Relaxed structures from a DFT study of Ni on Ga's site at the As core of the Frank partial of vacancy type in GaAs (F-43m)

They can include metastable forms and reference structures, such as a clean host or a free molecule. Learned potentials proposed many of the starting structures, and made any amorphous part.

The defect in the dipole's cell (As308Ga307Ni, charge -2, net moment 1 μB), relaxed in r2SCAN:
616
Lattice="21.3215 -21.2769 -1.8854 20.0624 21.2769 1.9412 0 0 16.0337" pbc="T T T"
Ga 26.306 -11.054 0.033
As 26.299 -8.591 0.036
Ga 28.547 -7.619 0.014
As 33.073 -7.454 0.038
Ga 7.863 -6.63 0.043
As 21.709 -5.31 0.048
As 28.514 -5.208 0.026
As 14.842 -4.947 0.05
Ga 24.011 -4.547 0.04
As 7.911 -4.168 0.031
Ga 30.556 -3.882 0.039
Ga 10.275 -3.596 -0.045
Ga 3.35 -2.958 0.032
As 24.1 -2.111 0.037
Ga 29.541 -1.7 0.038
Ga 26.363 -1.226 0.023
As 3.493 -0.478 0.045
As 19.104 -18.342 0.093
Ga 21.496 -17.584 0.096
As 21.591 -15.12 0.075
Ga 23.957 -14.35 0.063
Ga 16.949 -14.099 0.077
As 23.98 -11.882 0.053
As 17.004 -11.633 0.068
Ga 19.352 -10.948 0.064
Ga 12.43 -10.394 0.076
As 19.382 -8.497 0.058
As 12.445 -7.941 0.086
Ga 21.706 -7.756 0.051
Ga 14.812 -7.376 0.054
Ga 35.273 -6.262 0.056
Ga 17.186 -4.315 0.054
As 35.278 -3.733 0.054
Ga 37.636 -2.85 0.058
As 17.234 -1.898 0.075
Ga 19.547 -1.168 0.058
As 37.707 -0.353 0.051
As 12.527 1.941 0.417
Ga 9.529 7.536 1.772
As 7.4 6.151 1.944
As 14.077 7.648 1.934
As 9.556 10.014 1.881
Ga 11.689 11.329 1.915
Ga 27.491 -14.316 2.026
As 27.491 -11.805 2.044
Ga 29.706 -10.638 2.017
As 29.769 -8.167 2.037
Ga 25.16 -7.774 2.042
Ga 31.895 -6.789 2.046
As 25.154 -5.321 2.041
Ga 27.413 -4.389 2.03
As 31.89 -4.273 2.044
Ga 13.721 -4.03 2.028
As 4.5 -3.841 2.034
Ga 6.889 -3.159 2.038
As 27.727 -1.956 2.032
As 13.651 -1.626 2.013
Ga 22.988 -1.25 2.044
Ga 16.04 -1.045 2.048
As 7.166 -0.663 2.022
As 34.064 -0.302 2.043
Ga 4.817 0.313 2.024
Ga 31.873 0.995 2.031
As 22.985 1.178 2.041
Ga 25.291 1.953 2.032
Ga 18.465 2.096 2.042
As 4.986 2.808 2.014
As 32.154 3.479 2.022
Ga 7.436 3.562 1.976
Ga 34.539 4.035 2.025
As 25.297 4.36 2.024
As 18.52 4.527 2.041
Ga 27.642 4.929 2.021
Ga 20.808 5.3 2.026
As 34.652 6.522 2.013
As 27.723 7.362 2.006
As 20.84 7.741 1.996
Ga 30.101 7.869 2.009
Ga 23.152 8.478 1.999
Ga 16.313 8.572 1.974
As 30.124 10.325 1.999
As 23.184 10.922 1.985
As 16.303 11.021 1.958
Ga 25.523 11.606 1.99
Ga 18.603 11.861 1.97
As 25.56 14.051 1.979
As 18.633 14.32 1.959
Ga 20.971 15.102 1.969
As 21.04 17.561 1.961
As 22.68 -18.41 2.106
Ga 17.937 -17.489 2.096
As 25.134 -15.158 2.071
As 18.066 -15.01 2.081
Ga 20.432 -14.28 2.079
As 20.486 -11.815 2.067
As 13.548 -11.331 2.069
Ga 22.827 -11.052 2.057
Ga 15.901 -10.71 2.071
As 22.847 -8.591 2.052
As 15.923 -8.26 2.066
As 8.96 -7.56 2.053
Ga 18.27 -7.615 2.061
Ga 11.309 -6.942 2.058
As 18.291 -5.178 2.06
As 11.322 -4.462 2.057
Ga 20.606 -4.451 2.053
Ga 34.053 -2.935 2.051
As 20.681 -2.015 2.052
Ga 38.95 0.455 2.054
As 16.186 1.346 2.063
Ga 13.881 5.247 2.155
As 11.451 4.768 2.519
As 12.672 1.548 3.276
As 10.849 6.901 3.709
Ga 12.891 8.281 3.919
As 12.893 10.718 3.934
As 15.147 14.251 3.95
Ga 26.294 -11.055 4.048
As 26.292 -8.59 4.049
As 12.447 -7.928 4.038
Ga 28.524 -7.59 4.034
As 28.502 -5.189 4.041
Ga 24.015 -4.55 4.048
Ga 30.555 -3.88 4.046
Ga 3.351 -2.96 4.029
As 24.101 -2.114 4.049
As 17.222 -1.886 4.036
Ga 29.54 -1.699 4.02
Ga 19.538 -1.16 4.04
Ga 26.365 -1.232 4.046
As 3.496 -0.479 4.003
Ga 1.162 0.394 3.999
As 30.533 0.5 4.04
Ga 35.357 0.518 4.039
As 26.396 1.149 4.044
Ga 21.839 2.018 4.038
Ga 14.928 2.112 4.008
As 35.615 3.051 4.034
Ga 3.761 3.638 3.99
As 28.734 4.119 4.043
As 21.907 4.452 4.035
Ga 31.121 4.483 4.039
Ga 24.212 5.192 4.042
Ga 17.397 5.337 4.043
As 31.211 6.941 4.018
Ga 33.575 7.487 4.02
As 24.269 7.622 4.003
As 17.43 7.774 3.993
Ga 26.608 8.279 3.989
Ga 19.723 8.58 4.002
As 26.642 10.712 3.988
As 19.744 11.03 3.98
Ga 29.016 11.259 4
Ga 15.126 11.771 3.959
Ga 22.068 11.794 3.986
As 22.115 14.25 3.975
Ga 24.468 14.968 3.984
Ga 17.462 15.129 3.961
As 17.499 17.599 3.952
Ga 19.868 18.399 3.96
As 19.965 20.875 3.951
As 19.105 -18.343 4.104
Ga 21.497 -17.586 4.109
As 21.589 -15.122 4.087
Ga 23.953 -14.352 4.077
Ga 16.948 -14.104 4.083
As 23.973 -11.884 4.066
As 17.005 -11.638 4.072
Ga 19.354 -10.949 4.071
Ga 12.437 -10.381 4.057
As 19.383 -8.498 4.063
Ga 21.709 -7.758 4.057
As 33.074 -7.466 4.052
Ga 14.808 -7.343 4.065
Ga 7.858 -6.629 4.059
Ga 35.272 -6.265 4.063
As 21.712 -5.312 4.054
As 14.825 -4.904 4.054
Ga 17.178 -4.305 4.059
As 7.9 -4.163 4.062
As 35.277 -3.735 4.054
Ga 37.634 -2.85 4.066
Ga 12.689 -0.678 4.119
As 37.705 -0.352 4.056
Ga 8.236 0.123 4.146
As 19.537 1.27 4.067
As 8.568 2.612 4.056
As 15.137 4.504 4.084
Ga 10.268 -3.622 4.167
Ga 11.056 3.122 4.266
As 10.345 -1.21 4.807
Ga 28.61 1.828 4.798
Ga 9.571 7.327 5.801
As 7.358 6.137 5.914
As 9.599 9.88 5.855
Ga 11.684 11.308 5.935
As 27.498 -11.815 6.048
Ga 29.725 -10.672 5.977
As 29.777 -8.19 6.018
Ga 31.892 -6.785 6.049
Ga 27.413 -4.384 6.05
As 4.468 -3.851 6.043
As 27.745 -1.952 6.046
Ga 22.963 -1.26 6.047
Ga 4.663 0.335 6.034
Ga 31.932 0.875 6.041
As 22.934 1.168 6.039
Ga 25.213 1.912 6.034
As 4.951 2.816 6.006
As 32.151 3.416 6.031
Ga 7.387 3.583 6.017
Ga 34.525 4.026 6.036
As 25.338 4.342 6.027
Ga 27.667 5.062 6.025
Ga 20.795 5.289 6.04
As 34.65 6.514 6.026
As 13.99 7.523 5.953
As 27.71 7.46 6.013
As 20.854 7.733 6.002
Ga 30.105 7.889 6.015
Ga 16.241 8.509 5.989
Ga 23.163 8.48 6.006
As 30.133 10.341 6.006
As 23.186 10.921 5.992
As 16.28 10.977 5.969
Ga 25.53 11.587 5.998
Ga 18.585 11.84 5.98
As 25.561 14.038 5.991
As 18.624 14.305 5.968
Ga 20.965 15.095 5.975
As 21.039 17.557 5.965
As 22.69 -18.408 6.119
Ga 17.935 -17.488 6.104
As 25.145 -15.155 6.085
As 18.064 -15.008 6.09
Ga 20.429 -14.278 6.089
Ga 27.511 -14.328 6.061
As 20.484 -11.814 6.077
As 13.538 -11.31 6.074
Ga 22.824 -11.05 6.07
Ga 15.899 -10.719 6.071
As 22.847 -8.589 6.063
As 15.922 -8.273 6.058
Ga 25.159 -7.772 6.055
As 8.973 -7.572 6.06
Ga 18.267 -7.62 6.065
Ga 11.357 -7.081 6.071
As 25.155 -5.318 6.053
As 18.286 -5.185 6.058
As 11.409 -4.657 6.072
Ga 20.6 -4.457 6.055
As 31.888 -4.267 6.052
Ga 13.744 -3.999 6.074
Ga 6.836 -3.162 6.063
Ga 34.067 -2.951 6.059
As 20.651 -2.022 6.051
As 13.841 -1.562 6.099
Ga 16.187 -1.019 6.068
As 6.919 -0.638 6.086
As 34.124 -0.333 6.051
Ga 38.957 0.453 6.062
As 16.038 1.381 6.097
Ga 18.368 2.109 6.063
As 18.496 4.536 6.065
Ga 13.89 5.067 6.086
As 12.105 3.424 6.427
As 10.377 -1.184 7.332
Ga 28.609 1.83 7.271
As 10.703 6.871 7.872
As 12.874 10.663 7.947
Ga 28.546 -7.621 8.04
As 28.513 -5.21 8.046
As 7.915 -4.17 8.047
Ga 10.279 -3.609 7.975
Ga 3.351 -2.957 8.048
As 24.099 -2.111 8.048
Ga 26.361 -1.226 8.037
Ga 8.328 0.214 7.966
Ga 1.157 0.396 8.038
As 30.529 0.501 8.039
As 26.394 1.155 8.029
As 19.562 1.26 8.035
Ga 21.857 2.014 8.047
As 35.615 3.048 8.04
Ga 3.775 3.643 8.013
As 28.732 4.124 8.012
As 21.918 4.449 8.038
Ga 31.121 4.484 8.019
Ga 24.22 5.19 8.015
As 31.21 6.942 8.018
Ga 33.571 7.501 8.023
As 24.268 7.621 8.015
As 17.446 7.779 7.989
Ga 12.831 8.197 7.951
Ga 26.607 8.274 8.034
Ga 19.737 8.581 7.996
As 26.638 10.706 8.013
As 19.747 11.03 7.985
Ga 29.01 11.252 8.01
Ga 15.107 11.752 7.965
Ga 22.07 11.792 7.993
As 15.139 14.242 7.958
As 22.109 14.246 7.983
Ga 24.458 14.959 7.988
Ga 17.458 15.125 7.968
As 17.5 17.599 7.959
Ga 19.874 18.401 7.968
As 19.988 20.879 7.959
As 19.104 -18.341 8.111
Ga 21.496 -17.582 8.117
As 21.591 -15.118 8.094
Ga 23.957 -14.348 8.09
Ga 16.949 -14.098 8.092
As 23.979 -11.881 8.074
As 17.004 -11.632 8.08
Ga 26.305 -11.055 8.061
Ga 19.352 -10.947 8.079
Ga 12.43 -10.397 8.092
As 26.299 -8.592 8.057
As 19.381 -8.497 8.07
As 12.447 -7.945 8.099
Ga 21.706 -7.756 8.066
As 33.07 -7.458 8.059
Ga 14.816 -7.385 8.063
Ga 7.865 -6.636 8.059
Ga 35.271 -6.265 8.075
As 21.709 -5.31 8.06
As 14.846 -4.957 8.053
Ga 24.01 -4.547 8.055
Ga 17.19 -4.322 8.068
Ga 30.555 -3.881 8.058
As 35.277 -3.735 8.071
Ga 37.635 -2.851 8.076
As 17.24 -1.905 8.083
Ga 29.54 -1.7 8.055
Ga 19.553 -1.171 8.072
Ga 12.709 -0.588 8.072
As 3.489 -0.474 8.062
As 37.705 -0.354 8.068
Ga 35.357 0.517 8.063
As 8.587 2.817 8.056
As 15.114 4.524 8.127
Ga 17.385 5.347 8.082
Ga 14.962 2.118 8.207
Ga 10.75 4.37 8.196
As 12.611 1.738 8.851
Ga 9.485 7.556 9.842
As 9.537 10.02 9.916
Ga 11.687 11.325 9.945
Ga 27.41 -4.386 10.046
As 27.724 -1.953 10.047
As 7.165 -0.658 10.039
Ga 4.809 0.313 10.041
Ga 31.872 0.996 10.048
Ga 25.295 1.953 10.045
As 4.97 2.812 10.037
As 32.153 3.479 10.039
Ga 34.539 4.035 10.041
As 25.298 4.361 10.04
Ga 27.642 4.928 10.037
Ga 20.822 5.301 10.044
As 7.369 6.167 9.974
As 34.652 6.522 10.029
As 27.724 7.361 10.023
As 14.089 7.653 9.957
As 20.845 7.741 10.013
Ga 30.102 7.867 10.025
Ga 23.156 8.48 10.015
Ga 16.332 8.577 9.988
As 30.124 10.323 10.015
As 23.186 10.923 10.001
As 16.305 11.022 9.974
Ga 25.525 11.606 10.007
Ga 18.607 11.862 9.986
As 25.562 14.052 9.995
As 18.634 14.32 9.976
Ga 20.973 15.103 9.985
As 21.041 17.563 9.978
As 22.683 -18.41 10.125
Ga 17.937 -17.488 10.113
As 25.136 -15.159 10.098
As 18.065 -15.009 10.098
Ga 20.431 -14.279 10.098
Ga 27.494 -14.317 10.089
As 20.484 -11.814 10.084
As 27.49 -11.806 10.073
As 13.548 -11.333 10.085
Ga 22.825 -11.05 10.078
Ga 15.902 -10.715 10.085
Ga 29.708 -10.645 10.069
As 22.845 -8.59 10.07
As 15.925 -8.267 10.079
As 29.771 -8.171 10.061
Ga 25.158 -7.773 10.061
As 8.959 -7.567 10.07
Ga 18.272 -7.62 10.076
Ga 11.309 -6.958 10.075
Ga 31.894 -6.788 10.067
As 25.152 -5.319 10.058
As 18.295 -5.184 10.073
As 11.324 -4.479 10.077
Ga 20.609 -4.454 10.068
As 31.89 -4.273 10.061
Ga 13.735 -4.113 10.061
As 4.502 -3.838 10.05
Ga 6.893 -3.166 10.05
Ga 34.052 -2.934 10.068
As 20.688 -2.018 10.065
As 13.705 -1.722 10.056
Ga 22.993 -1.251 10.058
Ga 16.08 -1.075 10.079
As 34.063 -0.302 10.059
Ga 38.948 0.455 10.07
As 22.991 1.177 10.052
As 16.259 1.316 10.086
Ga 18.523 2.092 10.065
Ga 7.39 3.583 10.057
As 18.538 4.522 10.062
Ga 13.991 5.256 10.155
As 11.575 4.73 10.595
As 12.773 1.469 11.386
As 10.854 6.864 11.722
Ga 3.351 -2.961 12.047
Ga 29.539 -1.697 12.037
As 3.493 -0.48 12.019
Ga 1.16 0.395 12.015
Ga 15.053 2.113 12.025
Ga 3.765 3.638 12.035
As 31.21 6.94 12.035
Ga 33.575 7.485 12.036
As 24.271 7.623 12.021
As 17.437 7.777 12.011
Ga 12.902 8.264 11.951
Ga 26.609 8.277 12.006
Ga 19.729 8.583 12.018
As 12.892 10.705 11.955
As 26.641 10.71 12.005
As 19.746 11.033 11.996
Ga 29.015 11.253 12.016
Ga 15.126 11.766 11.978
Ga 22.071 11.796 12.003
As 15.146 14.248 11.966
As 22.117 14.252 11.992
Ga 24.471 14.969 12.001
Ga 17.462 15.127 11.978
As 17.499 17.598 11.968
Ga 19.868 18.399 11.977
As 19.962 20.876 11.968
As 19.105 -18.342 12.121
Ga 21.497 -17.587 12.129
As 21.589 -15.122 12.106
Ga 23.954 -14.353 12.103
Ga 16.947 -14.104 12.1
As 23.972 -11.884 12.085
As 17.003 -11.638 12.09
Ga 26.292 -11.054 12.075
Ga 19.352 -10.95 12.089
Ga 12.436 -10.387 12.074
As 26.29 -8.588 12.068
As 19.382 -8.499 12.082
As 12.449 -7.936 12.056
Ga 21.707 -7.757 12.075
Ga 28.521 -7.585 12.053
As 33.078 -7.469 12.067
Ga 14.815 -7.371 12.089
Ga 7.857 -6.635 12.074
Ga 35.273 -6.266 12.081
As 21.712 -5.311 12.072
As 28.499 -5.185 12.057
As 14.841 -4.939 12.088
Ga 24.014 -4.548 12.065
Ga 17.189 -4.322 12.079
As 7.897 -4.168 12.078
Ga 30.554 -3.878 12.062
As 35.278 -3.735 12.07
Ga 37.634 -2.849 12.083
As 24.101 -2.113 12.067
As 17.248 -1.905 12.064
Ga 19.559 -1.167 12.06
Ga 26.365 -1.23 12.063
Ga 12.707 -0.809 12.124
As 37.705 -0.352 12.073
As 30.532 0.501 12.057
Ga 35.357 0.519 12.056
As 26.395 1.151 12.062
As 19.573 1.263 12.091
Ga 21.866 2.018 12.058
As 8.571 2.595 12.08
As 35.615 3.052 12.05
As 28.733 4.119 12.061
As 15.162 4.504 12.118
As 21.912 4.453 12.056
Ga 31.12 4.482 12.056
Ga 24.217 5.193 12.061
Ga 17.422 5.342 12.064
Ga 10.266 -3.64 12.185
Ga 8.233 0.107 12.168
Ga 11.073 3.015 12.287
As 10.344 -1.227 12.817
Ga 28.609 1.828 12.818
As 7.388 6.11 13.948
Ga 9.623 7.263 13.906
As 9.625 9.846 13.881
Ga 29.736 -10.676 13.989
As 29.779 -8.191 14.029
Ga 4.666 0.332 14.048
As 4.978 2.807 14.029
As 32.151 3.416 14.048
As 25.339 4.342 14.047
Ga 27.667 5.062 14.043
As 34.649 6.514 14.044
As 13.995 7.514 13.982
As 27.709 7.459 14.031
As 20.854 7.736 14.02
Ga 30.104 7.887 14.033
Ga 16.236 8.51 14.004
Ga 23.164 8.481 14.023
As 30.132 10.338 14.024
As 23.186 10.922 14.009
As 16.282 10.978 13.986
Ga 11.687 11.303 13.961
Ga 25.529 11.586 14.015
Ga 18.585 11.841 13.996
As 25.56 14.037 14.008
As 18.624 14.305 13.985
Ga 20.965 15.095 13.992
As 21.039 17.557 13.982
As 22.694 -18.409 14.135
Ga 17.935 -17.488 14.121
As 25.155 -15.162 14.1
As 18.062 -15.008 14.108
Ga 20.427 -14.279 14.106
Ga 27.53 -14.339 14.083
As 20.483 -11.814 14.094
As 27.507 -11.821 14.062
As 13.537 -11.311 14.093
Ga 22.822 -11.049 14.088
Ga 15.899 -10.723 14.094
As 22.845 -8.588 14.081
As 15.924 -8.279 14.088
Ga 25.157 -7.768 14.072
As 8.97 -7.573 14.078
Ga 18.269 -7.623 14.086
Ga 11.356 -7.085 14.088
Ga 31.892 -6.785 14.062
As 25.153 -5.315 14.07
As 18.289 -5.189 14.084
As 11.408 -4.664 14.093
Ga 20.603 -4.459 14.077
Ga 27.411 -4.38 14.066
As 31.888 -4.267 14.067
Ga 13.747 -4.02 14.094
As 4.465 -3.855 14.059
Ga 6.832 -3.164 14.079
Ga 34.068 -2.951 14.075
As 20.657 -2.024 14.077
As 27.745 -1.949 14.064
As 13.857 -1.588 14.118
Ga 22.968 -1.26 14.069
Ga 16.198 -1.029 14.081
As 6.916 -0.651 14.105
As 34.124 -0.333 14.068
Ga 38.958 0.453 14.079
Ga 31.932 0.875 14.058
As 22.939 1.168 14.067
As 16.087 1.375 14.115
Ga 25.217 1.912 14.057
Ga 18.404 2.112 14.077
Ga 7.448 3.55 14.117
Ga 34.524 4.026 14.053
As 18.5 4.539 14.092
Ga 13.879 5.048 14.115
Ga 20.798 5.293 14.061
As 11.9 3.628 14.476
As 10.352 -1.181 15.342
Ga 28.61 1.83 15.291
As 10.805 6.706 15.919
Ga 12.675 -0.49 15.999
Ga 8.302 0.282 15.981
Ga 3.785 3.632 16.029
As 28.733 4.125 16.031
Ga 31.122 4.484 16.037
Ga 24.218 5.191 16.034
As 31.21 6.942 16.036
Ga 33.571 7.5 16.041
As 24.266 7.621 16.033
As 17.444 7.792 16.007
Ga 12.789 8.191 15.97
Ga 19.734 8.586 16.014
As 12.888 10.661 15.961
As 26.636 10.706 16.031
As 19.747 11.033 16.003
Ga 29.008 11.252 16.027
Ga 15.107 11.757 15.982
Ga 22.068 11.792 16.01
As 15.144 14.246 15.974
As 22.107 14.245 16
Ga 24.456 14.958 16.006
Ga 17.46 15.129 15.985
As 17.502 17.601 15.976
Ga 19.875 18.403 15.985
As 19.99 20.879 15.976
Ga 1.163 0.396 16.055
As 30.531 0.501 16.057
Ga 35.358 0.516 16.08
As 26.397 1.155 16.052
As 19.557 1.262 16.067
Ga 21.853 2.016 16.073
As 8.756 2.812 16.088
As 35.615 3.048 16.057
As 21.915 4.45 16.059
Ga 17.366 5.365 16.098
Ga 26.605 8.274 16.052
Ga 14.949 2.159 16.168
As 15.095 4.558 16.165
Ni 10.726 4.382 16.344
